First-principles data

H-Ge(110) surface with each top Ge atom singly terminated, etch step (*Ge)(*GeH)2GeH + H2(g) → (*GeH)2GeH2 + *GeH (H2 breaking the Ge-Ge back bond), 1.36 nm² cell by transition-state theory on HSE06-D3(BJ)//r2SCAN+rVV10 with a ωB97M-V cluster correction (remark: r2SCAN+rVV10 missed its lab check on barriers) → log10 of the rate of crossing the barrier in s⁻¹ (from the gas at 1 Torr, per free site, 25 °C) -40.0, log10 of the rate of crossing the barrier in s⁻¹ (from the gas at 1 Torr, per free site, 250 °C) -20.7, log10 of the rate of crossing the barrier in s⁻¹ (from the gas at 1 Torr, per free site, 600 °C) -10.4
amorphous InGaZnO_x (In/Ga/Zn molar ratio 1/1/2), In atom (bonded to 5 O; to 6 O without the defect; 3.34 Å from the defect) at an O vacancy holding two H (charge 0; as two H on metals; the missing O was bonded to 1 In, 1 Ga and 2 Zn; nearest metals In at 2.1 Å, Zn at 2.1 Å, Zn at 2.1 Å, Ga at 2.5 Å and Zn at 3.4 Å) by r2SCAN meta-GGA (remark: such values missed their lab check, which had only other elements; a learned potential made the glass) → quadrupole coupling C_Q of ¹¹⁵In -301 MHz, field-gradient asymmetry η 0.80
Si–N bond rupture upon H3PO4 attack on the silicon nitride model compound Si(OH)3-NHSiH3 in aqueous media, 2 further explicit waters, etchant at 1 mol/L, associative path by PBE0-D3(BJ)/SMD//B3LYP-D4 (remark: this method missed its lab check; ωB97M-V's Si-N barriers are far below those from measured etch rates) → Gibbs energy barrier at 25 °C (largest rise from the reactants or any minimum reached first) 35.4 kJ/mol, log10 of the Eyring rate per bond in s⁻¹ (25 °C, 1 mol/L of etchant) 6.6
reaction AlH3(N(CH3)3)* → AlH3* + N(CH3)3* on Al/Rh-terminated RhAl(110) precovered with 15.8 Al per nm², 1.01 nm² cell by optB88-vdW//rev-vdW-DF2 (remark: the same calculation in rev-vdW-DF2 missed its lab check on clean surfaces' barriers; the barrier may be too high, as the path starts above the reactants' lowest state; the surface itself rearranges) → energy of the transition state relative to the gas-phase reactant -0.62 eV, energy of the transition state less that on the clean surface, both relative to the gas 1.52 eV